Formula  Symmetry  Case  Method  Volume [Å3/atom]
Cu₃Ga₅P₂Se₆  I4̄3m  -  r²SCAN+rVV10  21
TiBN2  C2/c  -  r2SCAN  9
FeHLaSi  P4/mmm  -  r2SCAN  17
As₃SbZn₂  P2₁/c  spin polarization neglected  r²SCAN+rVV10  25